crystal & case & method & remark & initial-state coadsorption energy E$_{coads}$ for both molecules (negative values indicate binding) [eV] \\
\hline
α-cristobalite SiO$_2$(101) with 4.9 ≡Si-OH per nm² (one OH per surface Si bearing it) & etch step (*NH)(*O)2SiF + HF(g) + NH3(g) → (*O)2SiF2···*NH2 + NH3(g) (HF adding across the Si-N back bond, with NH3 as the proton's relay; NH in place of one of the site's O neighbours), A = 1.63 nm² per surface cell & r2SCAN+rVV10 & not checked against measurements; a proton is already shared or passed in the adsorbed state & -1.63 \\